Simulation summary

Within transition-state theory on HSE06-D3(BJ)//r2SCAN+rVV10, the reaction H* + H* → H2(g) (recombinative desorption) at neighbouring atoms of two dimers in one row (Si-H and Si-H) on H:Si(001)-2×1 with one Ga atom paired with the first atom in its dimer (no H bonded to Ga, surface unit cell of 2.36 nm²) (remark: r2SCAN+rVV10 missed its lab check on barriers) is found to have a log10 of the rate coefficient for crossing the barrier, in s⁻¹, at 400 °C of -2.5, a log10 of the rate coefficient for crossing the barrier, in s⁻¹, at 600 °C of 1.4, a log10 of the rate coefficient for crossing the barrier, in s⁻¹, at 800 °C of 3.8 and a log10 of the rate coefficient for crossing the barrier, in s⁻¹, at 1000 °C of 5.5.

Within DFT-LDA, polar Pca2₁ ZrO$_{2}$ containing Ca on 3.12% of cation sites together with compensating O-site vacancies on 1.56% of O sites (0 GPa, Zr$_{31}$CaO$_{63}$ quasirandom supercell, single configuration, single domain, 1-axis on the long axis, 3-axis on the polarization vector as defined from cubic fluorite) (remark: not checked against measurements) is found to have a piezoelectric stress constant e33 of -1.62 C/m2, a piezoelectric stress constant e31 of -0.83 C/m2, a piezoelectric stress constant e32 of -1.69 C/m2, a piezoelectric stress constant e15 of -0.12 C/m2 and a piezoelectric stress constant e24 of 0.75 C/m2.